crystal, symmetry, functional, remark, maximum zone-center phonon frequency (no LO-TO splitting) [1/cm]
PtNiCu6, C2/m, EAM (force field), without LO-TO splitting, 287